First-principles data

Crystal & System & Method & Remark & Reaction energy (each species adsorbed separately) [eV] \\
\hline
cyclo[C(C(C)(CH$_2$))CHCHCCHCH]* + O* → cyclo[C(C(C)(CH))CHCHCCHCH]* + OH* on Ru(10$\bar{1}$1) & - & optB88-vdW//rev-vdW-DF2 & not checked against measurements & 0.62 \\
H$_2$O* → OH* + H* on Mo(110) precovered with 2.7 CH$_2$CHCH$_2$/nm² & 1.12 nm² cell & rev-vdW-DF2 & not checked against measurements & -1.39 \\